{"compound": "amorphous La2Hf2O7", "system": "N replacing O (N_O), avg. over sites, E_F = 0 at the VBM, N2 and O2 molecule references", "method": "r2SCAN", "remark": "the same calculation in HSE06 failed its lab check; a learned potential made the glass", "formation energy of the +1 charge state [eV]": 3.98, "formation energy of the 0 charge state [eV]": 5.31, "formation energy of the -1 charge state [eV]": 6.75}
{"compound": "amorphous Al3NO3", "system": "F replacing N (F_N), avg. over sites, E_F = 0 at the VBM, F2 and N2 molecule references", "method": "HSE06", "remark": "this method failed its lab check in oxides; a learned potential made the glass; the carrier often lies away from the defect", "formation energy of the -1 charge state [eV]": 4.43}
{"compound": "amorphous HfSiO4", "system": "Mo replacing Hf (Mo_Hf), site-averaged, E_F at the VBM, referenced to bcc Mo and hcp Hf", "method": "r2SCAN", "remark": "the same calculation in HSE06 failed its lab check; a learned potential made the glass", "formation energy of the +2 charge state [eV]": 2.20, "formation energy of the +1 charge state [eV]": 3.59, "formation energy of the 0 charge state [eV]": 5.79, "formation energy of the -1 charge state [eV]": 8.83}
{"compound": "amorphous InGaZnO4", "system": "Fe on In's site, mean over sites, Fermi level at the valence band's top, against bcc Fe and tetragonal In", "method": "r2SCAN", "remark": "the same calculation in HSE06 failed its lab check; a learned potential made the glass", "formation energy of the +1 charge state [eV]": 0.09, "formation energy of the 0 charge state [eV]": 0.60, "formation energy of the -1 charge state [eV]": 2.84}